compound & symmetry & system & functional & result \\
\hline
hexagonal Hf$_{4}$N$_{5}$Rb & P$\bar{6}$m2 & - & r²SCAN & formation energy -1.60 eV per atom \\
Ti2TaNbC4 & I-4m2 & (100) surface & GGA-PBEsol & surface energy 1.79 J/m² \\
Cs2NiAl4Si2 & I4/mmm & - & r2SCAN+rVV10 & density 3.13 g/cm³; cohesive energy 3.69 eV/atom; states at Fermi level 0.242 per eV per atom \\
monoclinic Cd$_{6}$Sb$_{2}$Te$_{4}$Zn & C2/c & - & r2SCAN+rVV10 & bulk modulus 43 GPa \\